Simulation summary

[LDA] (110)-oriented FePtCu₂ surface (P4mm), 7.6 Å thick layer: electronic DOS in a window of about ±0.2 eV centered on the Fermi energy = 0.728 states/eV per atom, spin polarization near the Fermi level = -47.50 %, max. atomic spin moment ms = 3.019 μB
[HSE06] Ti₂Nb (I4/mmm): electronic DOS in a window of about ±0.2 eV centered on the Fermi energy = 1.312 states/eV per atom, mean magnitude of the group velocity on the Fermi surface = 3.458 10⁵ m/s
[HSE06] K4PdAs2 (R-3m), (0001) surface, 9.2 Å film: electronic DOS in a window of about ±0.2 eV centered on the Fermi energy = 0.434 states/eV per atom
[LDA] Ta8Pd (I4/mmm): electronic DOS in a window of about ±0.2 eV centered on the Fermi energy = 0.765 states/eV per atom
[rVV10] Ni5SnSe2 (I4/mmm), sheet, 1 layer: electronic DOS in a window of about ±0.2 eV centered on the Fermi energy = 0.666 states/eV per atom
[BLYP] WCrB (Immm), (100) surface, 9.1 Å film: electronic DOS in a window of about ±0.2 eV centered on the Fermi energy = 0.675 states/eV per atom
[vdW-DF3-opt1] TiCo (Cmcm): electronic DOS in a window of about ±0.2 eV centered on the Fermi energy = 0.567 states/eV per atom
[PBEsol] (112̄0)-oriented Zr₂AlN surface (R3̄m), 4.8 Å thick layer: electronic DOS in a window of about ±0.2 eV centered on the Fermi energy = 0.476 states/eV per atom
[LDA] ZrMo₄ (I4/m): electronic DOS in a window of about ±0.2 eV centered on the Fermi energy = 0.584 states/eV per atom
[vdW-DF-cx] (0001)-oriented Ni₃Ge₂ surface (R3̄m), 6.1 Å thick layer: electronic DOS in a window of about ±0.2 eV centered on the Fermi energy = 0.677 states/eV per atom
[vdW-DF3-opt1] (110)-oriented Ca₂LaCu surface (P4mm), 5.1 Å thick layer: electronic DOS in a window of about ±0.2 eV centered on the Fermi energy = 1.022 states/eV per atom
[LDA] LaNiCu2 (P-1): electronic DOS in a window of about ±0.2 eV centered on the Fermi energy = 0.569 states/eV per atom
[HSE06] (112̄0)-oriented La₂IrAg surface (R3̄m), 12.6 Å thick layer: electronic DOS in a window of about ±0.2 eV centered on the Fermi energy = 0.470 states/eV per atom
[r2SCAN] Pd₇SnP₂ (Fmmm): electronic DOS in a window of about ±0.2 eV centered on the Fermi energy = 0.438 states/eV per atom
[PBEsol] (101̄0)-oriented Bi₂AsTe surface (R3̄m), 5.2 Å thick layer (remark: doubtful): electronic DOS in a window of about ±0.2 eV centered on the Fermi energy = 0.265 states/eV per atom
[PBEsol] ordered In₀.₅Ga₀.₅As (R3̄m): electronic DOS in a window of about ±0.2 eV centered on the Fermi energy = 0.539 states/eV per atom, mean magnitude of the group velocity on the Fermi surface = 7.821 10⁵ m/s
[HSE06] Hf2ZnC, (10-10) film, about 8 Å thick (on the ordered crystal's own axes), with In for the outermost Zn: electronic DOS in a window of about ±0.2 eV centered on the Fermi energy = 0.430 states/eV per atom
[LDA] (110)-oriented CaScHf₂N₄ surface (Imma), 9.1 Å thick layer: electronic DOS in a window of about ±0.2 eV centered on the Fermi energy = 0.146 states/eV per atom
[TM] (010)-oriented Sc₃Hf₂ZrN₆ surface (C2/m), 4.8 Å thick layer: electronic DOS in a window of about ±0.2 eV centered on the Fermi energy = 0.528 states/eV per atom
[HSE06] (100)-oriented HfCu₄Zn₄ surface (I4/mmm), 8.4 Å thick layer (remark: doubtful): electronic DOS in a window of about ±0.2 eV centered on the Fermi energy = 0.208 states/eV per atom
[rVV10] Sb₃Se₄ (R3̄m): electronic DOS in a window of about ±0.2 eV centered on the Fermi energy = 0.475 states/eV per atom
[WC] (100)-oriented NiAgCu₂ surface (I4/mmm), 3.7 Å thick layer: electronic DOS in a window of about ±0.2 eV centered on the Fermi energy = 0.587 states/eV per atom
[PBEsol] Pd8CuIn2 (C2/m), (100) surface, 20.0 Å film: electronic DOS in a window of about ±0.2 eV centered on the Fermi energy = 0.594 states/eV per atom
[HSE12] (100)-oriented WRu₃ surface (I4/mmm), 9.5 Å thick layer: electronic DOS in a window of about ±0.2 eV centered on the Fermi energy = 0.589 states/eV per atom